Simulation summary

crystal, symmetry, theory, result
Yb2Cd(BO3)2, C2/m, DFT-r2SCAN, closest B–O contact distance 1.36 Å; closest Cd–O contact distance 2.27 Å; closest Yb–O contact distance 2.45 Å
VRh6Ir, P4/mmm, DFT-r2SCAN, nearest-neighbour spacing d(Rh–Rh) 2.65 Å; closest V–Rh contact distance 2.67 Å; closest Rh–Ir contact distance 2.68 Å
V6SiP, "Pm-3, cubic", DFT-r2SCAN, nearest-neighbour spacing d(V–V) 2.28 Å; closest V–P contact distance 2.59 Å; closest V–Si contact distance 2.60 Å
SmV2O6(IO3), Pbcm, DFT-r2SCAN, closest V–O contact distance 1.63 Å; closest I–O contact distance 1.79 Å; closest Sm–O contact distance 2.36 Å